According to SCAN, the yttrium scandium rhodium telluride YScRh2Te2 [P-4m2] (remark: doubtful: it includes the strain energy of another functional's geometry) has a ΔH_mix relative to ScRhTe (F-43m) and YRhTe (F-43m) of 10.99 meV atom⁻¹.